First-principles data

r2SCAN predicts that CoNi3Be5 (Cmmm) has a net spin moment of 0.00 μ_B/atom.
r2SCAN predicts that FeCo3Ni4 (I4/mmm) has a smallest principal value of the plasma frequency tensor of 6.77 eV, a largest principal value of the plasma frequency tensor of 6.97 eV, a plasma energy along the a direction of 6.77 eV, a plasma energy along the b direction of 6.77 eV, a plasma frequency along the c axis of 6.97 eV and an rms electron velocity at the Fermi level of 6.49 10⁵ m/s.
r²SCAN+rVV10 gives CaGe2S2 (P-3m1) a calculated energy band gap of 0.00 eV.
r2SCAN predicts that Mn2FeCo3AlSi (Pmm2) has a ΔE_f of -0.34 eV/atom.
Boltzmann equation in PET-MAD, on a structure that the potential relaxed and DFT didn't gives La2WO6 (C2/c) (temperature: 300) a relative coherence contribution to the lattice thermal conductivity at 300 K (BTE, machine-learned potential) of 21.87 %, a τ_4ph⁻¹/τ_tot⁻¹ for heat-carrying phonons at T = 300 K (machine-learned potential, Boltzmann equation) of 3.2 %, a phonon mean-free-path at a normalised accumulated thermal conductivity of 0.5 at 300 K (Peierls–Boltzmann equation, ML interatomic potential) of 15.7 nm, an a-axis lattice thermal conductivity at 300 K (BTE, machine-learned potential) of 2.06 W/m·K, a MLIP-based phonon thermal conductivity in the b direction at 300 K from Boltzmann transport theory of 1.90 W/m·K and a c-axis lattice thermal conductivity at 300 K from the Boltzmann transport equation with a machine-learned potential of 2.40 W/m·K.
HSE06 gives BN (R-3m) a calculated energy band gap of 5.40 eV. In the lab, BN (phase not stated) shows a band gap of 6.4 eV (300 K, indirect).
r2SCAN gives tetragonal perovskite RbTaO3 (P4mm) a G of 95 GPa and a Young's modulus E of 232 GPa.
r2SCAN gives TiSn9O20 (C2/m) a G of 100 GPa and a Young's modulus E of 259 GPa.
an independent-particle absorption spectrum (r²SCAN+U, shifted to HSE06's gap) predicts that Cu2FeRhO4 (P2/m) (gap: HSE06, wavelength: 193, thickness: 500) has a calculated absorption onset offset E_onset − E_g of 0.22 eV, an index of refraction n for 193 nm light of 1.71 and an optical anisotropy Δn (193 nm) of 0.088.
Boltzmann equation in PET-MAD, on a structure that the potential relaxed and DFT didn't predicts that SrBi2O6 (P-31m) (temperature: 300, grain: 50) has a κ_l,avg (grain size 50 nm, 300 K, MLIP-BTE) of 3.30 W/m·K.
r²SCAN+D4 gives Ti2Al2C (P-3m1) a crystal density of 3.81 g/cc and a total DOS at the Fermi energy of 0.395 per eV per atom.
OFR2 predicts that ErPtGa5 (P4/mmm) has a ΔE_f of -0.57 eV/atom.
r2SCAN gives Cs2Sr2SbAsO6 (P2_1) a crystal density of 4.37 g/cc, a decomposition energy ΔE_d (compound minus competing phases) of 45 meV/atom and a cohesive energy per atom of 4.40 eV/atom.
r2SCAN predicts that MgPtTeO6(110) (P4_2nm) has a WF of 7.05 eV.
r²SCANh predicts that Sr4Mg3Zn5N8 (P3m1) has a volume per atom of 13.6 Å3/atom.
G0W0@r²SCAN gives Sb5Te4 (P-3m1) (start: r²SCAN) an inelastic lifetime τ of 2 eV electrons in the G0W0 approximation of 8.4 fs, a G0W0 electron inelastic mean free path at 2 eV of 6.6 nm, a τ_h at 2 eV (G₀W₀) of 13.2 fs, a hole λ_inel (2 eV, G₀W₀) of 10.7 nm and a G0W0 electron inelastic mean free path at 5 eV of 2.2 nm.
r²SCAN+rVV10 gives K2OsO4 (Pbam) a ΔE_f of -1.55 eV/atom.
r2SCAN gives Mg2VO3 (P-3m1) (temperature: 300) a four-phonon scattering fraction for heat-carrying modes at 300 K from the Boltzmann transport equation with r2SCAN of 10.2 %, a phonon MFP at 50% of cumulative κ_L at 300 K from the Boltzmann transport equation with r2SCAN of 27.4 nm and a relative increase in r²SCAN κ_lat at T = 300 K on removing phonon-isotope scattering of 8.1 %.
r2SCAN predicts that the (10-10) surface of Cu3Sn2Sb (P63/mmc) has a WF of 4.52 eV.
r²SCAN+U+rVV10 predicts that LiMoOF4 (P4/n) has a ΔE_f of -2.74 eV/atom.
r²SCAN+rVV10 gives NaBaTiNbO6 (R3m) a crystal density of 5.25 g/cc, a decomposition energy ΔE_d (compound minus competing phases) of 22 meV/atom and a cohesive energy per atom of 6.33 eV/atom.
r2SCAN gives Li2TiO2 (P2_1/m) a ΔE_f of -2.18 eV/atom.
r²SCAN+rVV10 gives KNaAl2Sb8(001) (Pmn2_1) a surface energy per unit area of 0.53 J/m2.
r2SCAN gives OsBeGe (P3_112) a G of 148 GPa and a Young's modulus E of 365 GPa.
MPB, on r²SCAN+rVV10 with the gap of HSE06 predicts that Li2TaNbO4 (Pmma) has a smallest centre-to-centre separation of a waveguide pair at λ = 633 nm of 499 nm.
r2SCAN predicts that CuSbTeSe (P6_3mc) has a calculated Kane energy at the minimum direct band gap of 4.74 eV.
r2SCAN predicts that ThCN (C2/m) has a crystal density of 8.42 g/cc, a decomposition energy ΔE_d (compound minus competing phases) of 30 meV/atom and a cohesive energy per atom of 7.26 eV/atom.
r2SCAN predicts that Tm3O4F (R-3m) has a volume per atom of 12.6 Å3/atom.
HSE06 gives YInO2 (R3m) a calculated energy band gap of 1.36 eV.
r²SCAN+rVV10 predicts that NaAcO2 (P2_1/c) has a crystal density of 7.54 g/cc, a decomposition energy ΔE_d (compound minus competing phases) of 10 meV/atom and a cohesive energy per atom of 5.49 eV/atom.
Boltzmann equation in r²SCAN+U gives Cs3NiO2(O2) (P-1) (temperature: 300) a mean phonon Γ/ω at 300 K (r2SCAN+U BTE) of 6.28 % and a coherence fraction κ_C/κ_L at 300 K (r2SCAN+U, BTE) of 12.91 %.
r²SCAN+U gives Rh2WO6 (P321) a ΔE_f of -1.51 eV/atom.